Simulation summary

## NiSi (Pmmn, no. 59)
optB88-vdW results
near-Fermi-level density of states (DOS, window half-width ≈ 0.2 eV): 0.242 states/eV per atom
mean carrier speed at the Fermi energy: 4.883 10⁵ m/s

## V3TiC2Ge2 (P3m1)
DFT-HSE06 results
remark: doubtful
near-Fermi-level density of states (DOS, window half-width ≈ 0.2 eV): 0.342 states/eV per atom